Calculated properties

Crystal, Space group, System, Theory, Result, experimental value
Np2Rh2Sn, P4/mbm, +3% uniaxial strain along [001], TASK, D(E) averaged from about 0.2 eV below to about 0.2 eV above E_F 0.820 states/eV per atom; spin polarization ratio near the Fermi energy 57.89 %; maximum site-projected spin moment 3.823 μB, -
PtAs, P6₃/mmc, -, HSE06 hybrid DFT, volume per atom 17.5 Å³ per atom, -
Sb₂S₃, R3̄c, -, r2SCAN meta-GGA, calculated minimum vertical band gap 1.227 eV, "Sb2S3 (Pnma): smallest direct gap 1.72 eV (single crystal, direct, optical absorption)"
W₄CuAgGa₂, Pm, +3% isotropic strain within the (001) plane, r²SCAN+SOC, calculated bandgap energy 0.00 eV, -